First-principles data

a-Si3N4 surface bearing 4.3 NH2 groups and 4.3 NH groups per nm², tetrakis(dimethylamido)hafnium adsorbed on a full inhibitor layer of acetic acid (bound by AcOH + NH2* → C2H3O2* + NH3; 4.3 per nm²), 1.16 nm² cell by r2SCAN+rVV10 (remark: not checked against measurements; one patch of a glass that a learned potential made; the slab has a lower form) => molecular adsorption energy (negative if bound) -0.87 eV